Relaxed structures from a DFT study of these cases:
- N on O's site with added F near the interface of amorphous SiO2 on amorphous InGaZnO4 (model 2)
- N on O's site near the interface of amorphous SiO2 on amorphous InGaZnO4 (model 2)

They can include metastable forms and reference structures, such as a clean host or a free molecule. Learned potentials proposed many of the starting structures, and made any amorphous part.

A periodic cell (FGa20In20NO149Si35Zn20, charge -1, net moment 1 μB), relaxed in r2SCAN:
246
Lattice="11 0 0 0 11 0 0 0 26.7144" pbc="T T T"
In 8.406 5.779 0.091
In 0.005 9.033 0.074
O 6.997 1.437 0.16
O 3.527 9.05 0.163
Zn 9.032 1.156 0.251
O 7.257 3.941 0.525
Zn 10.734 3.51 0.619
O 6.709 6.904 0.732
O 6.824 9.489 0.905
O 9.757 10.544 1.002
Zn 5.932 0.183 1.063
Ga 2.554 10.514 1.13
Zn 2.669 7.559 1.255
O 9.738 7.806 1.287
Zn 2.36 2.529 1.743
O 3.972 6.233 1.667
O 4.238 0.047 1.816
O 9.545 2.408 1.791
O 1.438 9.171 1.822
O 1.031 4.057 2.01
O 9.088 5.322 2.087
O 1.631 0.836 2.176
In 8.506 9.232 2.278
Zn 10.716 6.562 2.354
Zn 10.57 0.72 2.47
In 7.901 3.44 2.593
In 5.732 6.654 2.584
O 3.583 3.328 2.91
O 1.506 6.826 2.928
In 2.856 5.229 3.17
O 6.611 1.987 3.338
O 7.488 7.643 3.436
Ga 4.573 10.261 3.492
O 6.766 5.067 3.633
O 8.945 10.825 3.551
Ga 1.633 8.585 3.651
O 3.543 8.75 3.672
O 6.384 10.205 3.738
In 0.055 3.605 3.788
Ga 8.503 5.981 3.842
Zn 4.827 2.389 4.005
O 0.152 1.637 4.244
Zn 1.911 0.83 4.317
O 9.151 4.079 4.411
O 4.462 6.258 4.381
O 10.09 6.749 4.39
O 3.866 0.629 4.513
Ga 7.368 0.686 4.454
O 0.913 10.015 4.628
O 1.567 4.621 5.034
Zn 6.927 8.696 5.098
Zn 10.074 0.094 5.177
Ga 5.739 5.153 5.335
Ga 3.742 7.717 5.421
O 1.822 7.786 5.515
O 4.57 3.644 5.552
O 8.647 1.386 5.658
O 5.045 9.027 5.909
Ga 2.776 3.595 6.109
In 0.277 6.32 6.075
O 6.71 6.766 6.071
O 8.347 9.585 6.094
O 6.194 0.966 6.222
O 2.301 1.803 6.255
O 7.038 4.247 6.412
In 4.332 0.061 6.528
In 9.059 3.283 6.468
Ga 1.091 9.496 6.476
O 10.989 10.998 6.943
O 4.082 6.639 6.956
O 9.56 5.349 7.062
Zn 7.88 0.405 7.308
Zn 6.166 2.699 7.274
Ga 7.771 5.849 7.305
O 2.708 9.871 7.25
Ga 0.854 1.538 7.442
Zn 5.62 7.77 7.445
O 10.882 8.335 7.449
O 10.886 3.097 7.544
Ga 9.054 8.85 7.598
O 2.889 4.06 7.867
O 1.222 6.104 7.981
O 8.035 2.265 8.138
Ga 3.058 5.903 8.265
O 8.214 7.429 8.395
O 4.402 0.637 8.588
Zn 0.021 4.66 8.827
O 8.356 10.134 8.789
Zn 3.321 2.467 8.889
O 5.446 8.828 8.948
O 5.41 3.05 9.004
O 7.177 5.281 9.009
O 1.641 1.373 9.103
Ga 0.673 7.7 9.181
In 3.547 9.714 9.169
O 2.574 7.767 9.536
O 4.207 5.78 9.728
Ga 8.53 2.614 9.862
Ga 5.667 4.644 9.879
Ga 8.687 6.073 9.863
O 10.518 6.451 9.88
Zn 9.782 10.512 10.069
O 9.916 1.428 10.187
O 0.275 9.275 10.244
O 9.302 4.248 10.308
In 6.977 8.897 10.32
In 5.261 1.347 10.456
Ga 0.642 1.96 10.514
O 0.976 3.787 10.782
O 3.667 2.659 10.86
O 3.413 10.579 11.044
O 7.261 2.091 11.115
Ga 3.713 7.069 11.071
O 7.998 7.136 11.209
O 6.028 10.587 11.334
O 8.645 9.738 11.565
Ga 2.653 3.903 11.67
O 6.008 4.781 11.664
O 5.354 7.872 11.688
In 1.526 10.052 11.771
Zn 10.436 4.591 11.938
O 0.885 1.068 12.094
O 3.062 5.663 12.185
O 2.75 8.244 12.285
In 7.608 0.408 12.441
In 9.604 8.064 12.423
N 10.839 6.356 12.592
In 4.408 9.618 12.704
Zn 6.7 3.406 12.836
In 6.696 6.412 12.779
Zn 1.558 6.951 13.15
O 2.438 3.504 13.442
O 0.264 9.128 13.353
O 6.169 1.667 13.463
O 8.074 4.758 13.54
O 10.277 3.42 13.636
O 2.419 10.482 13.821
O 8.988 0.663 13.867
In 0.924 2.088 13.889
O 8.101 7.628 13.923
In 3.635 5.065 14.226
F 5.427 4.083 14.279
O 5.193 6.692 14.271
O 5.469 10.382 14.274
Si 1.125 9.873 14.538
Si 9.109 4.067 14.591
Si 5.539 0.92 14.77
O 2.291 6.543 15.034
O 0.165 0.083 15.082
O 4.119 1.568 15.228
Si 9.526 10.985 15.193
O 8.211 3.01 15.435
O 9.002 9.487 15.434
Si 8.134 8.141 15.462
Si 5.26 7.408 15.724
O 1.575 2.397 15.758
O 9.815 4.982 15.765
O 1.379 8.89 15.791
O 3.988 8.397 15.857
O 6.603 8.243 15.984
O 6.546 1.083 16.052
Si 3.105 2.413 16.145
Si 2.503 7.775 16.088
O 3.687 4.006 16.233
O 9.148 0.808 16.525
Si 7.906 1.834 16.495
O 8.856 7.212 16.55
O 5.047 6.2 16.811
Si 9.367 5.798 17.097
Si 4.582 4.77 17.388
O 3.147 1.899 17.673
O 2.43 7.428 17.662
O 5.853 3.909 17.818
O 8.199 5.039 17.917
O 7.872 2.399 18.01
O 10.524 6.115 18.189
O 0.723 0.765 18.432
Si 7.316 3.823 18.497
O 3.649 4.895 18.68
Si 2.005 1.749 18.789
Si 2.504 7.895 19.206
O 1.397 3.173 19.264
O 9.854 9.75 19.282
O 2.909 9.444 19.43
Si 10.832 0.037 19.584
Si 10.812 6.511 19.74
O 1.07 7.513 19.831
O 2.87 1.064 19.984
O 7.276 3.869 20.109
O 3.595 7.073 20.056
Si 3.778 5.483 20.181
O 9.892 1.117 20.369
O 0.098 5.113 20.534
O 9.635 7.393 20.451
Si 2.529 10.586 20.527
Si 9.267 8.965 20.622
Si 1.251 3.972 20.665
O 0.932 10.513 20.669
O 5.223 5.296 20.813
O 2.635 4.736 21.042
O 7.675 9.043 20.984
Si 6.461 4.453 21.38
Si 9.382 0.573 21.817
O 0.988 2.836 21.789
O 7.76 0.531 21.929
O 9.8 9.956 21.857
O 3.191 10.438 21.966
Si 7.232 10.003 22.248
O 5.848 3.241 22.255
O 7.366 5.441 22.251
O 5.643 9.863 22.347
O 10.042 1.498 22.961
Si 4.38 10.596 23.025
Si 0.468 2.246 23.192
O 4.842 1.099 23.377
O 9.644 4.986 23.401
O 8.816 7.394 23.366
Si 8.274 5.862 23.518
Si 5.295 2.622 23.62
O 7.84 9.718 23.732
O 1.39 1.2 24.039
O 3.95 3.366 24.195
O 0.487 3.471 24.231
O 0.962 5.999 24.289
Si 8.878 8.651 24.39
O 3.863 9.909 24.381
Si 10.797 4.889 24.504
O 6.457 2.794 24.75
O 3.237 7.34 24.827
O 10.316 9.156 24.844
O 7.569 5.613 24.92
Si 2.069 6.371 25.412
Si 4.004 8.663 25.392
O 5.592 8.351 25.458
Si 1.216 1.258 25.669
Si 3.47 3.518 25.732
O 8.168 8.16 25.793
O 2.759 4.952 25.933
O 10.244 4.905 26.049
O 10.795 1.828 26.198
O 2.391 2.353 26.258
O 1.544 10.802 26.28
Si 6.381 2.894 26.375
O 1.309 7.15 26.604
Si 6.749 8.259 26.554
O 4.776 3.17 26.671

A periodic cell (FGa20In20NO149Si35Zn20, charge -1, net moment 1 μB), relaxed in r2SCAN:
246
Lattice="11 0 0 0 11 0 0 0 26.7144" pbc="T T T"
In 8.418 5.817 0.108
In 0.006 9.044 0.061
O 7 1.469 0.165
O 3.527 9.064 0.154
Zn 9.034 1.168 0.25
O 7.25 3.977 0.542
Zn 10.732 3.525 0.619
O 6.713 6.937 0.732
O 6.82 9.518 0.901
O 9.76 10.551 0.995
Zn 5.932 0.214 1.058
Ga 2.552 10.527 1.12
Zn 2.676 7.569 1.251
O 9.732 7.805 1.26
O 3.977 6.243 1.667
O 4.237 0.066 1.804
O 9.546 2.416 1.79
Zn 2.361 2.536 1.753
O 1.445 9.18 1.817
O 1.033 4.064 2.01
O 9.096 5.334 2.091
O 1.629 0.842 2.172
Zn 10.72 6.58 2.347
In 8.507 9.239 2.265
Zn 10.571 0.728 2.469
In 7.903 3.451 2.594
In 5.734 6.667 2.586
O 3.584 3.336 2.92
O 1.511 6.836 2.924
In 2.862 5.24 3.174
O 6.612 1.995 3.338
O 7.492 7.657 3.428
Ga 4.578 10.277 3.475
O 8.947 10.827 3.546
O 6.769 5.077 3.634
Ga 1.659 8.595 3.646
O 3.569 8.758 3.672
O 6.385 10.214 3.741
In 0.059 3.61 3.786
Ga 8.503 5.991 3.844
Zn 4.831 2.401 4.016
O 0.154 1.641 4.245
Zn 1.912 0.834 4.315
O 9.152 4.084 4.401
O 4.468 6.265 4.385
O 10.09 6.776 4.365
O 3.868 0.633 4.509
Ga 7.367 0.694 4.454
O 0.924 10.017 4.622
O 1.571 4.627 5.032
Zn 6.94 8.704 5.094
Zn 10.073 0.089 5.172
Ga 5.75 5.164 5.344
Ga 3.767 7.719 5.44
O 1.851 7.795 5.5
O 4.575 3.656 5.563
O 8.65 1.387 5.655
O 5.069 9.024 5.935
In 0.285 6.356 6.035
O 6.749 6.761 6.049
Ga 2.779 3.607 6.114
O 8.34 9.608 6.107
O 6.194 0.975 6.217
O 2.309 1.81 6.253
O 7.044 4.25 6.425
In 4.338 0.053 6.519
In 9.049 3.28 6.454
Ga 1.091 9.49 6.471
O 10.992 10.99 6.929
O 9.576 5.34 7.002
O 4.135 6.633 6.97
O 2.713 9.851 7.246
Zn 7.882 0.397 7.312
Zn 6.175 2.7 7.277
Ga 7.799 5.856 7.317
Ga 0.86 1.52 7.431
O 10.862 8.314 7.402
O 10.888 3.082 7.528
Zn 5.689 7.764 7.453
Ga 9.041 8.845 7.607
O 2.886 4.059 7.882
O 1.292 6.148 7.909
O 8.038 2.253 8.147
Ga 3.105 5.907 8.281
O 8.171 7.434 8.384
O 4.426 0.599 8.58
Zn 0.091 4.671 8.662
O 8.331 10.117 8.812
Zn 3.333 2.44 8.868
O 5.426 3.037 9.017
O 7.186 5.253 9.016
O 5.441 8.745 9.002
O 1.662 1.349 9.078
Ga 0.644 7.648 9.154
In 3.566 9.662 9.154
O 2.55 7.734 9.593
O 10.479 6.293 9.666
O 4.212 5.772 9.772
Ga 8.547 2.543 9.879
Ga 5.668 4.637 9.896
Ga 8.678 5.971 9.94
O 9.953 1.38 10.113
Zn 9.723 10.471 10.146
O 0.235 9.231 10.155
In 7 8.861 10.332
In 5.287 1.32 10.425
Ga 0.658 1.939 10.485
O 9.146 4.173 10.519
O 3.667 2.583 10.838
O 1 3.749 10.779
O 3.373 10.515 11.02
O 7.295 1.966 11.15
Ga 3.627 7.059 11.148
O 7.965 7.092 11.211
O 5.963 10.542 11.321
Ga 2.689 3.857 11.633
O 8.604 9.689 11.636
O 5.99 4.692 11.712
In 1.482 10.02 11.67
O 5.278 7.835 11.813
Zn 10.48 4.538 11.947
O 0.873 1.052 12.067
O 3.08 5.592 12.189
N 10.872 6.373 12.253
O 2.683 8.22 12.396
In 7.444 0.258 12.589
Zn 7.034 3.353 12.63
In 9.576 8.004 12.597
In 6.64 6.384 12.749
In 4.321 9.632 12.748
O 0.274 9.28 13.247
Zn 1.282 7.087 13.325
O 2.555 3.398 13.419
O 6.168 1.909 13.558
O 8.076 4.711 13.631
O 10.323 3.406 13.67
O 2.44 10.598 13.813
O 8.879 0.607 13.939
In 0.968 2.037 13.876
O 7.916 7.645 13.885
O 5.619 10.519 14.123
In 3.446 5.087 14.218
O 5.259 6.247 14.423
F 10.455 7.274 14.521
Si 1.136 9.945 14.476
Si 9.162 4.032 14.654
Si 5.588 1.016 14.778
O 0.132 0.101 15.074
O 2.168 6.493 15.091
Si 9.491 10.917 15.228
O 4.124 1.518 15.255
Si 8.101 8.063 15.444
O 8.292 2.959 15.513
O 8.979 9.41 15.462
O 3.994 8.27 15.6
O 1.623 2.483 15.734
Si 5.268 7.274 15.716
O 1.441 8.956 15.709
O 9.868 4.915 15.838
O 6.535 8.221 15.902
Si 2.491 7.789 16.027
O 6.548 1.101 16.095
Si 3.146 2.434 16.135
O 3.881 3.994 16.141
O 9.136 0.708 16.588
Si 7.941 1.786 16.557
O 8.635 7.07 16.581
O 5.034 6.257 16.963
Si 9.4 5.776 17.123
Si 4.658 4.758 17.407
O 2.502 7.552 17.616
O 3.167 1.99 17.679
O 5.966 3.951 17.813
O 7.887 2.326 18.079
O 8.378 4.939 18.062
O 10.573 6.249 18.145
O 0.748 0.81 18.407
Si 7.397 3.777 18.562
O 3.67 4.798 18.664
Si 2.016 1.803 18.785
Si 2.568 7.942 19.179
O 1.385 3.211 19.264
O 9.866 9.804 19.259
O 2.991 9.477 19.455
Si 10.855 0.08 19.559
Si 10.855 6.584 19.709
O 1.138 7.557 19.807
O 2.887 1.109 19.969
O 3.658 7.056 19.961
Si 3.8 5.468 20.14
O 7.289 3.809 20.168
O 9.93 1.165 20.356
O 9.687 7.457 20.442
O 0.109 5.174 20.495
Si 2.559 10.629 20.52
Si 9.29 9.019 20.605
O 0.961 10.533 20.626
Si 1.247 4.024 20.657
O 5.241 5.279 20.779
O 2.638 4.781 21.022
O 7.698 9.085 20.967
Si 6.459 4.444 21.401
Si 9.399 0.62 21.797
O 0.987 2.9 21.794
O 9.824 10.008 21.837
O 7.775 0.573 21.9
O 3.202 10.512 21.969
Si 7.246 10.046 22.228
O 5.816 3.251 22.274
O 7.348 5.445 22.273
O 5.655 9.906 22.329
O 10.046 1.543 22.948
Si 4.394 10.621 23.03
Si 0.472 2.288 23.191
O 4.863 1.108 23.436
O 9.641 5.017 23.407
O 8.791 7.422 23.356
Si 8.266 5.887 23.527
Si 5.288 2.641 23.65
O 7.857 9.762 23.711
O 1.39 1.233 24.033
O 3.937 3.38 24.212
O 0.485 3.5 24.243
O 0.96 6.023 24.289
Si 8.875 8.681 24.377
O 3.858 9.901 24.36
Si 10.792 4.917 24.511
O 6.457 2.843 24.766
O 3.245 7.341 24.828
O 10.322 9.166 24.827
O 7.577 5.647 24.938
Si 2.068 6.385 25.413
O 5.595 8.369 25.45
Si 4.005 8.67 25.385
Si 1.213 1.276 25.664
Si 3.462 3.533 25.749
O 8.164 8.209 25.783
O 2.746 4.966 25.946
O 10.246 4.929 26.057
O 10.791 1.842 26.193
O 2.386 2.364 26.267
O 1.542 10.816 26.269
Si 6.379 2.929 26.391
Si 6.748 8.288 26.549
O 1.311 7.171 26.602
O 4.77 3.191 26.686

A periodic cell (FGa20In20NO149Si35Zn20, charge -1, net moment 1 μB), relaxed in r2SCAN:
246
Lattice="11 0 0 0 11 0 0 0 26.7144" pbc="T T T"
O 4.767 3.157 -0.001
In 8.399 5.748 0.055
In 0.023 9.043 0.062
O 3.547 9.062 0.139
Zn 9.044 1.165 0.235
O 7.005 1.435 0.188
O 7.249 3.945 0.547
Zn 10.753 3.519 0.622
O 6.716 6.889 0.718
O 6.871 9.475 0.891
Zn 5.949 0.147 1.043
O 9.784 10.561 0.983
Ga 2.576 10.528 1.109
Zn 2.699 7.578 1.254
O 9.78 7.842 1.312
O 4.008 6.26 1.687
O 4.263 0.033 1.809
O 9.555 2.414 1.762
Zn 2.37 2.564 1.756
O 1.478 9.186 1.817
O 1.043 4.086 2.014
O 9.109 5.345 2.062
O 1.667 0.854 2.155
Zn 10.755 6.567 2.338
In 8.542 9.254 2.284
Zn 10.602 0.756 2.445
In 7.943 3.453 2.602
In 5.771 6.676 2.597
O 1.538 6.849 2.929
O 3.568 3.341 2.972
In 2.899 5.271 3.198
O 6.646 2.019 3.365
O 7.521 7.657 3.447
Ga 4.616 10.265 3.488
O 8.986 10.857 3.533
O 6.809 5.092 3.645
Ga 1.667 8.604 3.647
O 3.579 8.761 3.703
O 6.43 10.21 3.727
In 0.133 3.652 3.834
Ga 8.553 6.005 3.826
Zn 4.86 2.408 4.027
O 0.203 1.667 4.213
Zn 1.978 0.864 4.28
O 9.201 4.106 4.392
O 4.5 6.285 4.414
O 10.135 6.751 4.408
O 3.937 0.63 4.515
Ga 7.41 0.699 4.45
O 0.974 10.046 4.613
Zn 10.134 0.118 5.142
O 1.612 4.702 5.062
Zn 6.957 8.696 5.119
Ga 5.797 5.179 5.339
Ga 3.769 7.745 5.45
O 1.84 7.809 5.535
O 8.707 1.409 5.636
O 4.635 3.681 5.572
O 5.1 9.038 5.939
O 2.383 1.871 6.149
Ga 2.837 3.67 6.107
In 0.29 6.382 6.149
O 6.699 6.78 6.138
O 8.415 9.577 6.052
O 6.269 0.977 6.218
In 9.101 3.327 6.428
O 7.099 4.273 6.416
In 4.413 0.067 6.539
Ga 1.152 9.53 6.466
O 0.057 0.034 6.906
O 4.031 6.715 7.019
O 9.584 5.402 7.12
Zn 7.987 0.459 7.292
Ga 0.953 1.575 7.321
Zn 6.244 2.707 7.264
O 2.768 9.899 7.253
O 10.983 3.136 7.374
Ga 7.774 5.857 7.355
Zn 5.598 7.795 7.513
O 10.941 8.37 7.451
Ga 9.116 8.867 7.562
O 2.902 4.138 7.867
O 8.121 2.331 8.108
O 1.155 6.146 8.175
Ga 3.048 5.965 8.353
O 8.212 7.494 8.41
O 4.526 0.626 8.605
O 8.494 10.197 8.736
Zn 0.147 4.537 8.767
O 1.825 1.489 8.931
Zn 3.502 2.543 8.855
O 5.514 3.049 8.997
O 7.23 5.299 9.077
O 5.456 8.808 9.061
In 3.539 9.783 9.207
Ga 0.738 7.863 9.264
O 2.656 7.775 9.584
Ga 8.672 2.688 9.81
O 4.243 5.773 9.783
Ga 5.698 4.632 9.92
Ga 8.761 6.176 9.871
O 10.093 1.52 9.957
Zn 10.005 10.576 9.981
O 0.712 9.638 10.051
O 9.511 4.379 10.168
O 10.367 7.104 10.191
In 7.179 8.951 10.193
Ga 0.799 2.045 10.319
In 5.329 1.304 10.541
O 1.083 3.898 10.622
O 3.835 2.78 10.835
O 7.454 2.107 11.092
Ga 3.72 7.106 11.116
O 3.629 10.686 11.096
O 7.897 7.106 11.234
O 6.282 10.566 11.35
O 8.869 9.704 11.394
Ga 2.72 3.954 11.605
O 6.01 4.689 11.738
O 5.35 7.765 11.83
O 1.3 1.304 11.853
Zn 10.606 4.579 11.933
In 1.666 10.253 11.876
O 3.008 5.74 12.177
In 7.935 0.386 12.448
In 9.582 7.979 12.352
O 2.795 8.429 12.352
N 10.859 6.328 12.625
In 4.694 9.601 12.593
Zn 6.904 3.28 12.685
F 9.846 1.076 12.83
In 6.669 6.327 12.823
Zn 1.461 7.224 13.116
O 6.127 1.655 13.32
O 0.236 9.094 13.315
O 2.36 3.548 13.351
O 10.307 3.492 13.602
In 0.845 1.997 13.77
O 7.902 4.505 13.825
O 8.137 7.369 13.959
O 1.811 10.998 13.988
In 3.272 5.139 14.248
O 8.041 10.447 14.245
O 5.025 10.508 14.333
O 5.128 6.23 14.416
Si 5.364 1.037 14.631
Si 0.735 9.985 14.606
Si 9.141 3.864 14.682
O 3.984 1.846 14.961
O 2 6.608 15.023
O 10.549 10.873 15.233
O 8.553 2.563 15.499
Si 7.998 7.725 15.537
Si 9.024 10.371 15.486
O 1.453 2.579 15.649
O 3.877 8.289 15.611
Si 5.123 7.271 15.696
O 6.446 8.159 15.761
O 1.325 9.039 15.77
O 9.833 4.792 15.853
O 9.104 8.814 15.947
O 6.257 1.317 15.961
Si 2.985 2.514 16.019
Si 2.365 7.851 16.014
O 3.698 4.088 16.192
Si 7.731 1.604 16.534
O 8.175 6.542 16.617
O 8.524 0.227 16.751
O 4.869 6.318 16.986
Si 9.304 5.546 17.184
Si 4.647 4.775 17.378
O 3.068 1.891 17.505
O 6.083 4.089 17.515
O 2.359 7.516 17.586
O 7.643 2.167 18.049
O 10.432 6.3 18.085
O 8.582 4.579 18.247
O 0.68 0.769 18.376
Si 7.298 3.658 18.51
Si 1.984 1.742 18.683
O 3.888 4.632 18.78
Si 2.489 7.884 19.147
O 1.397 3.165 19.19
O 9.866 9.748 19.278
O 2.922 9.411 19.442
Si 10.823 0.05 19.56
Si 10.775 6.537 19.665
O 2.896 1.052 19.838
O 1.076 7.481 19.803
O 3.612 6.991 19.865
O 6.943 3.755 20.068
Si 3.786 5.433 20.189
O 9.879 1.121 20.355
O 0.029 5.09 20.382
O 9.636 7.404 20.449
Si 2.548 10.61 20.473
Si 1.195 3.97 20.581
Si 9.273 8.975 20.617
O 0.951 10.561 20.634
O 2.548 4.772 20.978
O 7.683 9.057 20.984
O 5.122 5.357 21.053
Si 6.367 4.414 21.422
O 0.953 2.85 21.733
Si 9.392 0.577 21.813
O 9.819 9.963 21.849
O 3.221 10.537 21.913
O 7.772 0.534 21.952
O 7.43 5.326 22.194
O 5.803 3.192 22.306
O 5.65 9.875 22.345
Si 7.241 10.004 22.255
O 10.058 1.505 22.95
Si 4.376 10.59 23.017
Si 0.486 2.258 23.16
O 8.786 7.364 23.327
O 9.693 4.988 23.375
O 4.839 1.062 23.484
Si 8.292 5.814 23.475
Si 5.277 2.593 23.681
O 7.854 9.694 23.733
O 1.406 1.21 24.016
O 3.938 3.357 24.234
O 0.533 3.48 24.203
O 0.993 6.002 24.302
O 3.815 9.829 24.313
Si 8.886 8.607 24.369
Si 10.829 4.888 24.493
O 6.449 2.789 24.792
O 10.329 9.097 24.824
O 7.582 5.555 24.873
O 3.288 7.284 24.861
Si 2.088 6.356 25.439
O 5.621 8.379 25.446
Si 4.023 8.642 25.376
Si 1.217 1.26 25.648
Si 3.464 3.507 25.769
O 8.189 8.099 25.776
O 2.748 4.935 25.986
O 10.257 4.896 26.031
O 10.798 1.839 26.169
O 2.388 2.338 26.271
O 1.545 10.802 26.261
Si 6.374 2.886 26.413
Si 6.775 8.245 26.544
O 1.329 7.156 26.617

A periodic cell (FGa20In20NO149Si35Zn20, charge +3, net moment 1 μB), relaxed in r2SCAN:
246
Lattice="11 0 0 0 11 0 0 0 26.7144" pbc="T T T"
O 4.676 3.09 0.042
O 1.245 6.875 0.119
In 10.838 9.179 0.131
Zn 8.896 1.232 0.216
O 6.907 1.396 0.36
Zn 10.706 3.477 0.528
O 7.159 3.908 0.62
O 6.494 6.891 0.707
O 6.708 9.487 0.821
O 9.573 10.64 1
Zn 2.786 7.744 1.051
Ga 2.505 10.555 1.065
Zn 5.904 0.163 1.453
O 9.795 7.976 1.543
Zn 10.905 6.361 1.616
Zn 2.384 2.533 1.695
O 3.751 6.301 1.739
O 1.436 9.113 1.716
O 9.608 2.481 1.876
O 0.995 4.178 1.908
O 4.084 10.911 1.932
O 9.039 5.459 1.988
O 1.476 0.869 2.095
In 8.325 9.348 2.245
Zn 10.425 0.685 2.484
In 5.531 6.734 2.597
In 7.938 3.536 2.655
O 3.446 3.338 3.017
In 2.673 5.272 3.171
O 6.622 2.123 3.352
O 0.942 6.711 3.367
O 7.222 7.828 3.377
O 6.289 10.43 3.438
Ga 8.383 6.325 3.499
Ga 1.453 8.523 3.496
In 0.048 3.388 3.595
O 6.756 5.207 3.56
O 3.316 8.576 3.649
O 8.92 10.814 3.609
Ga 4.453 10.096 3.685
Zn 4.796 2.344 3.95
Zn 1.829 0.61 4.074
Ga 7.298 0.735 4.418
O 0.205 1.54 4.392
O 9.286 4.028 4.379
O 3.691 0.641 4.456
O 4.307 6.207 4.535
O 0.783 9.818 4.614
O 1.559 4.491 4.936
O 9.245 6.82 5.038
Zn 6.734 8.595 5.243
Zn 10.034 0.075 5.253
Ga 5.83 5.161 5.255
In 0.254 6.192 5.481
O 4.885 9.229 5.504
O 4.77 3.64 5.572
Ga 3.696 7.731 5.562
O 8.553 1.242 5.721
O 1.757 7.623 5.894
O 6.053 1.149 6.011
Ga 2.936 3.713 5.979
O 6.533 6.727 6.089
O 8.004 9.584 6.303
In 9.102 3.105 6.364
O 7.321 4.342 6.374
In 4.21 0.297 6.481
Ga 8.296 6.012 6.537
Ga 1.045 9.383 6.491
O 2.653 1.983 6.627
O 0.092 10.979 6.935
O 10.019 5.286 6.987
O 2.666 10.008 7.124
Zn 6.165 2.844 7.195
Zn 7.377 0.273 7.348
Ga 0.997 1.479 7.411
O 4.047 7.235 7.429
O 10.835 2.885 7.485
O 3.032 4.592 7.569
O 10.689 8.429 7.593
Ga 8.839 8.761 7.678
O 7.863 2.14 8.15
Zn 5.864 6.748 8.088
O 8.086 7.077 8.143
O 5.253 10.795 8.306
Zn 10.952 4.5 8.573
Ga 2.847 6.138 8.563
In 3.784 9.175 8.665
Zn 3.137 3.048 8.781
O 5.158 2.76 8.909
O 8.186 9.886 9.013
O 1.747 1.719 9.118
O 6.559 5.251 9.235
O 2.145 7.782 9.216
Ga 0.359 7.978 9.284
F 10.227 6.541 9.459
O 1.479 5.089 9.564
Ga 8.242 5.928 9.726
O 5.311 8.071 9.682
Ga 8.412 2.553 9.825
In 4.849 0.949 10.045
O 9.175 4.281 10.126
O 3.982 5.796 10.077
O 9.919 1.508 10.17
O 3.283 10.539 10.239
Zn 9.561 10.654 10.159
Ga 5.258 4.315 10.27
O -0.001 9.318 10.511
Ga 0.678 1.86 10.553
In 6.93 8.998 10.595
O 3.681 3.258 10.816
Ga 2.344 4.532 11.121
O 8.145 7.144 11.133
Ga 4.359 7.229 11.186
O 7.315 2.183 11.274
In 1.827 9.939 11.53
O 5.768 10.694 11.516
O 0.911 3.366 11.653
O 8.48 9.916 11.729
O 0.234 6.96 11.784
Zn 10.063 4.19 11.928
O 0.944 0.757 11.994
O 5.886 4.849 11.993
O 3.146 8.325 12.124
O 5.737 7.933 12.308
In 9.806 8.421 12.315
O 2.898 5.639 12.494
N 10.739 5.895 12.546
In 7.397 0.518 12.666
Zn 6.88 3.423 12.797
In 7.1 6.39 12.911
In 4.626 9.607 13.13
Zn 1.78 7.188 13.253
O 0.694 9.067 13.359
In 1.006 2.131 13.537
O 8.277 4.685 13.583
O 0.216 5.95 13.74
O 2.786 10.582 13.672
O 9.089 0.629 13.809
O 6.205 1.998 13.849
O 10.299 3.235 13.802
O 8.621 7.599 13.876
In 3.761 5.116 14.244
O 5.978 10.556 14.343
O 2.648 3.084 14.45
O 5.604 6.202 14.509
Si 1.486 10.003 14.454
Si 9.241 4.01 14.763
O 0.456 0.236 14.865
Si 9.775 0.051 15.108
Si 5.818 1.005 15.077
O 2.569 6.658 15.103
Si 8.57 8.123 15.427
O 9.403 9.506 15.413
O 8.211 3.047 15.546
O 4.331 1.349 15.64
O 4.425 8.328 15.661
Si 3.36 2.602 15.847
Si 5.651 7.245 15.779
O 6.98 8.137 15.786
O 1.891 9.146 15.751
O 9.966 4.842 15.955
O 4.254 4.014 16.107
Si 2.882 7.907 16.094
O 6.811 1.058 16.35
O 9.462 0.898 16.433
Si 8.186 1.858 16.64
O 9.203 7.194 16.555
O 2.29 2.316 16.984
O 5.406 6.259 17.045
Si 9.591 5.785 17.23
Si 4.936 4.766 17.456
O 2.8 7.608 17.652
O 6.142 3.85 17.937
O 8.291 2.452 18.126
O 8.384 5.126 18.086
O 0.5 0.859 18.261
O 10.773 6.101 18.272
Si 1.763 1.873 18.457
O 3.769 4.799 18.544
Si 7.612 3.819 18.648
O 1.289 3.204 19.231
Si 2.76 7.925 19.247
O 2.942 1.091 19.264
O 9.915 9.767 19.286
Si 10.829 0.102 19.536
O 3.187 9.451 19.515
Si 0.026 6.562 19.816
O 1.298 7.555 19.8
O 3.788 6.959 20.018
Si 3.89 5.357 20.083
O 7.519 3.744 20.247
Si 2.695 10.807 20.253
O 9.905 1.145 20.375
O 9.85 7.44 20.507
O 1.103 10.697 20.469
O 5.334 5.033 20.634
Si 1.305 3.955 20.668
O 0.248 5.186 20.657
Si 9.392 8.985 20.653
O 2.758 4.616 20.942
O 7.8 8.995 21.001
Si 6.553 4.349 21.403
O 3.397 0.028 21.678
Si 9.411 0.583 21.82
O 1.055 2.826 21.798
O 7.796 0.481 21.935
O 9.935 9.999 21.859
O 7.32 5.513 22.18
O 5.651 9.839 22.189
Si 7.248 9.955 22.213
O 5.967 3.194 22.37
Si 4.426 10.646 22.856
O 10.026 1.551 22.953
Si 0.46 2.268 23.182
O 9.524 4.895 23.42
O 8.842 7.331 23.421
O 5.03 0.981 23.537
Si 8.196 5.84 23.482
Si 5.383 2.54 23.708
O 7.787 9.638 23.723
O 1.348 1.202 24.045
O 3.712 9.738 23.998
O 3.977 3.231 24.223
O 0.46 3.489 24.242
O 0.82 6.013 24.392
Si 8.808 8.593 24.425
Si 10.682 4.864 24.512
O 7.368 5.573 24.817
O 6.472 2.748 24.902
O 3.075 7.3 24.928
O 10.223 9.14 24.913
Si 3.912 8.677 25.194
O 5.496 8.35 25.349
Si 1.974 6.257 25.493
Si 1.103 1.245 25.651
Si 3.431 3.416 25.723
O 8.078 8.054 25.824
O 2.721 4.85 25.902
O 10.088 4.896 26.061
O 10.673 1.827 26.16
O 2.309 2.291 26.283
O 1.374 10.788 26.288
Si 6.29 2.811 26.509
Si 6.607 8.25 26.503
In 8.129 5.686 26.687
O 3.454 9.195 26.66
